Computed values

a-InGaZnO4 model prepared by cooling at 3 K/ps, In atom (bonded to 5 O; to 6 O without the defect; 2.32 Å from the defect) at an O vacancy holding one H (charge +1; as H on metal; the missing O was bonded to 3 In; nearest metals In at 1.9 Å, In at 2.2 Å, In at 2.3 Å, Ga at 2.9 Å and Ga at 3.5 Å) / HSE06 on r2SCAN geometries (remark: such values missed their lab check, which had only other elements; a learned potential made the glass) / ¹¹⁵In C_Q: 205 MHz
elementary step N(CH3)2* + N2H4* → HN(CH3)2* + NH2NH* on N/Ti-terminated TiN(100) / rev-vdW-DF2 / N-H bond length in the transition state (breaking bond): 1.24 Å / N···H distance in the TS geometry (bond making): 1.39 Å / ν_imag of the transition state (magnitude, slab frozen): 829 cm^-1 / net Bader charge of the adsorbate at the transition state: -0.62 e
second transition state in the aqueous cleavage of the Si-N bond of Si(OPO(OH)2)(OH)2-NHSiH3 (a cluster model of nitride in phosphoric acid) by HF2⁻, 3 further explicit waters, etchant at 1 mol/L, associative path; at this point: 3 H transfers / B3LYP-D4/C-PCM / silicon–nitrogen separation along the bond to the leaving group: 1.794 Å / imag. freq. (abs. value): 456 cm^-1
a 4-layer stack of WS2 in AbA CaC AcA CaC stacking, sites lettered from the bottom, anions in capitals / LDA (remark: not checked against measurements; the LDA lacks long-range dispersion) / interlayer binding energy Eb per interface: 12.48 meV/Å²
pristine (0001) facet of h-La2O3, reaction La(acac)* + Hacac(g) → La(acac)2* + H* (on O) at a top La atom (originally bonded to 6 O), 1.20 nm² cell / RPBE//r2SCAN+rVV10 (remark: not checked against measurements; crowded by its periodic images) / reaction energy of the ligand uptake step: -0.31 eV
clean Si0.5Ge0.5(001)-2×1, band of the symmetric As-H stretch of AsH2 bonded to Si (one mode per cell) at the reacting site after the step AsH3(g) → AsH2* + H* (at the two atoms of one dimer (bare Si and bare Si)), 2.5 nm² cell / PBEsol (remark: not checked against measurements; the product may have lower forms; rough, from few k-points) / infrared intensity per cell, sum of the two in-plane polarizations: 18 km/mol
CHC(CH)NCH* on Si-terminated CoSi2(111) / r2SCAN+rVV10//rev-vdW-DF2 (remark: the same calculation in rev-vdW-DF2 missed its lab check) / E_f [CH4(g)/NH3(g)/H2(g) reference]: 6.44 eV
gas-phase reaction LaCl2(NCO) → LaCl2 + NCO / a collision-limit estimate on ωB97M-V//PBE0-D3(BJ) (remark: not checked against measurements) / log10 of the upper limit to the high-pressure-limit rate constant (s⁻¹) at 200 °C: -39.2 / log10 of the upper limit to the high-pressure-limit rate constant (s⁻¹) at 300 °C: -29.2 / log10 of the upper limit to the high-pressure-limit rate constant (s⁻¹) at 400 °C: -22.2
a single Al adatom on bare θ-TaN(0001), ending in Ta / r2SCAN+rVV10 (remark: this method missed its lab check on barriers; the slab's magnetism may be an artefact) / minimum activation energy for surface diffusion by hopping: 0.224 eV
beta-Ga2O3 (C2/m), Ca migration by the interstitial mechanism, path: the lowest for long-range travel along one line, charge +2 / PBEsol (remark: not checked against measurements) / migration energy barrier: 0.74 eV
AlHI2 adsorbed on Al/Ir-terminated IrAl(110) / rev-vdW-DF2 (remark: a bond is so stretched that an adsorbate may be little more than its pieces; some starts fell apart, so it may be short-lived) / minimum adsorbate–surface Al–Ir distance: 2.46 Å / shortest Al-Al bond length at the adsorbate/surface interface: 2.92 Å / minimum adsorbate–surface H–Ir distance: 1.64 Å / Al–I bond distance in the adsorbate: 2.57 Å
interstitial H in amorphous In-Ga-Zn oxide (In:Ga:Zn = 1:4:1) / HISS (remark: a learned potential made the glass; the activation energy is too high, to judge by measurements) / inter-sample standard deviation of the long-range activation barrier for migration from the deepest site, charge state +1: 0.12 eV
product complex of the gas-phase silylation RuCp2 + SiH4 → Ru(SiH3)Cp + CpH, singlet / ωB97X-D3(BJ) / distance between the Ru and C atoms whose bond is broken in the reaction: 2.12 Å / Ru-C MBO (bond broken on reaction): 2.38 / distance between the H and Si atoms whose bond is broken in the reaction: 2.45 Å / H-Si MBO (bond broken on reaction): 0.00 / d(Ru–Si) for the bond formed by the reaction: 2.38 Å / Ru-Si Mayer bond order (bond formed by the reaction): 0.78
the reaction MoO(OH)Br2* → MoO2Br2* + H* on Mo(321) / harmonic transition-state theory on optB88-vdW//rev-vdW-DF2 (remark: the same calculation in rev-vdW-DF2 missed its lab check on barriers) / log10 of the forward rate coefficient in s⁻¹ at 200 °C: 7.8 / log10 of the forward rate coefficient in s⁻¹ at 300 °C: 8.7 / log10 of the forward rate coefficient in s⁻¹ at 400 °C: 9.3 / log10 of the reverse rate constant in s⁻¹ at 300 °C, per site at unit coverages: -1.0
breakup of the free negative ion MoCl3Br2⁻ into MoCl3Br⁻ and Br fragments / ωB97M-V//ωB97X-D3(BJ) (remark: not checked against measurements; unsure, as CCSD(T) disagrees) / dissociation energy D_0: 2.50 eV
O-vacancy defect near the Hf0.5Zr0.5O2(100) (orthorhombic)/SiO2 (amorphous) interface, 1.8 Å into the amorphous SiO2 from interface 1, total charge 0, reaction: Si-Si + H2 → Si-H + H-Si / HSE06 (remark: one path at one site in one model; may include a change elsewhere in the stack; not checked against measurements) / initial-state energy, EIS, with the lone neutral site and H2 in the gas phase as the energy zero: 0.23 eV / energy of the transition state with respect to the neutral site plus free H2: 2.60 eV
atomic carbon adsorbed as a layer on Al-terminated NiAl(100), 1.0 nm² cell / rev-vdW-DF2 / work function for an areal density of 1.0 adsorbates per nm²: 4.24 eV / Δq_Bader per adsorbate (mean, negative for electron gain) at 1.0 nm⁻²: -2.65 e / work function for an areal density of 4.0 adsorbates per nm²: 4.18 eV / Δq_Bader per adsorbate (mean, negative for electron gain) at 4.0 nm⁻²: -2.60 e / work function for an areal density of 6.0 adsorbates per nm²: 4.25 eV / Δq_Bader per adsorbate (mean, negative for electron gain) at 6.0 nm⁻²: -2.61 e
[LaF4(H2O)3]⁻ anion in water, distorted pentagonal bipyramidal, singlet / B3LYP-D4/C-PCM with no outer waters / bond length r(O-H) at the H bearing the most positive charge: 0.970 Å / zero-point energy correction: 199.1 kJ/mol / CN(La): 7
Rh adatom on freestanding 1T-PtSe2 (monolayer) with an isolated Pt vacancy / HSE06+rVV10 on r2SCAN+rVV10 geometries (remark: not checked against measurements; may not be converged; a trap on the path costs more to leave; from below, a trap on the path costs more to leave; leaving the opening costs more; this method shows no barrier at that structure) / top-to-bottom penetration barrier (Eb) from the as-landed adsorbed state: -0.06 eV
clean Si(001)-(2×1) with a top layer of As, reaction Sb (adatom) + As (top layer) → Sb (top layer) + As (adatom) (an adatom's exchange into the top layer), 2.36 nm² cell / transition-state theory on RPBE//r2SCAN+rVV10 (remark: not checked against measurements; a lower path may exist) / log₁₀ of the first-order rate constant for barrier crossing at 400 °C, in s⁻¹: 2.1 / log₁₀ of the first-order rate constant for barrier crossing at 600 °C, in s⁻¹: 4.6 / log₁₀ of the first-order rate constant for barrier crossing at 800 °C, in s⁻¹: 6.1 / log₁₀ of the first-order rate constant for barrier crossing at 1000 °C, in s⁻¹: 7.2
Sc/Nb co-substituted Pca2₁ HfO2 (Sc on 6.25% of cation sites, Nb on 6.25% of cation sites), stress-free, one quasi-random Hf28Sc2Nb2O64 cell / HSE06 (remark: not checked against measurements) / bulk modulus (Voigt–Reuss–Hill average): 210 GPa / arithmetic mean of the Voigt and Reuss shear moduli: 115 GPa
reaction Cu(acac)2* → Cu(CH3C(O)CHC(CH2)O)(acac)* + H* on Al-terminated θ-CuAl2(001) precovered with 3.8 CH3 per nm², 1.83 nm² cell, acac: acetylacetonate / RPBE//rev-vdW-DF2 (remark: the surface itself rearranges; the search may have missed a lower arrangement of the layer) / ETS relative to the gas-phase reactant: 0.01 eV
W (No. 229), self-supporting film (orientation (110), thickness 1.79 nm), 8 atomic layers / r2SCAN / electronic density of states at the Fermi energy, N(EF): 0.541 states/(eV atom)
reaction Ir(acac)3* → Ir(acac)2* + acac* on Ir(111) precovered with 1.9 acac per nm², 1.61 nm² cell, acac: acetylacetonate / harmonic transition-state theory on RPBE//rev-vdW-DF2 (remark: the barrier may be too high, as the path starts above the reactants' lowest state; DFT didn't follow the whole path; may be too fast, as any rise to the separated fragments isn't counted) / log10(reaction probability per collision from the gas) at 300 °C, site blocking by the layer ignored: -67.1